Computed values

formula  system  method  remark  per-cell infrared absorption intensity for light polarized normal to the surface [km/mol]
Si(100)-(2×1):H with one H bonded to each Si of every dimer  band of the bend of SiH bonded to three Si (8 modes per cell) at the reacting site after the step Si-H* + MoCl5 → Si-MoCl4* + HCl, cell area 1.2 nm²  DFT-PBEsol  not checked against measurements; the product may have lower forms  1.1
amorphous SiO2 with a surface OH density of 4.1 nm⁻²  band of the antisymmetric Si-Cl stretch of Cl bonded to Si (one mode per cell) at the reacting site after the step O-H* + SiHCl3 → O-SiHCl2* + HCl, cell area 1.5 nm²  DFT-PBEsol  not checked against measurements; one small patch, and a learned potential made the glass; the product may have lower forms  29